Computed values

1. ZnGaPS (#160): HSE06 with spin-orbit coupling where it matters, at 300 K n-type DOS effective mass md* at the HSE06 level 0.79 m₀
2. Na2HgSiO4 (#82): HSE n-type DOS effective mass md* at the HSE06 level 0.48 m₀, n-type Fermi surface complexity factor Nv*K* from HSE06 1, minimum eigenvalue of the electron effective mass tensor at the HSE06 level 0.45 m₀, HSE06 electron effective mass along the heaviest direction 0.50 m₀, assured Fermi surface complexity factor for electrons from HSE06 1, assured electron density-of-states effective mass (HSE06) 0.48 m₀
3. Mg2SeS (R-3m): HSE06 with spin-orbit coupling where it matters, at 300 K n-type DOS effective mass md* at the HSE06 level 1.32 m₀
4. GaAlGeSiAs2 (#156): HSE06 with spin-orbit coupling where it matters, at 300 K n-type DOS effective mass md* at the HSE06 level 1.75 m₀